Calculated properties

Calculations on Ga6Al2S9 (space group P3m1) with HSE06 yield a calculated min. direct gap of 2.32 eV.